Calculations on YPSe$_2$S$_2$ in P-1, #2 with r²SCAN+rVV10 yield a main component V$_{zz}$ of the EFG tensor at Y of -3.27 ×10²¹ V/m², a η of the EFG at Y of 0.56, a main component V$_{zz}$ of the EFG tensor at P of -1.88 ×10²¹ V/m² and a η of the EFG at P of 0.40.
Calculations on ordered Hf$_{0.5}$Zr$_{0.5}$Pd in Amm2, #38 with r²SCAN yield a spectral extent of optical hyperbolicity of 0.00 eV and a mean ε2 over 800–2500 nm (interband only, no Drude term) of 44.